H interstitial defect in a low-density amorphous InGaZnO4 network (5.53 g cm⁻³), 168-atom sample no. 3 by DD-PBE0 + transition-state theory with r²SCAN prefactors (remark: a learned potential made the glass; the activation energy is too high, to judge by measurements; the highest saddle's energy is only estimated) → Arrhenius Ea of defect diffusivity D, charge +1, 100–400 °C 1.28 eV, log10 of the Arrhenius prefactor of the diffusivity in cm²/s for charge +1 between 100 and 400 °C -2.5